CuZnAs (F-43m, #216) by r2SCAN+rVV10 → electronic DOS in a window of about ±0.2 eV centered on the Fermi energy 0.222 states/eV per atom, Fermi-surface average of v<sub>F</sub> 8.094 10⁵ m/s
Ta2Co6B (Fm-3m), (111) surface, 8.5 Å film by DFT (PBEsol) → electronic DOS in a window of about ±0.2 eV centered on the Fermi energy 0.614 states/eV per atom, near-E<sub>F</sub> spin polarization -39.16 %, maximum spin magnetic moment on a single atom 0.403 μ_B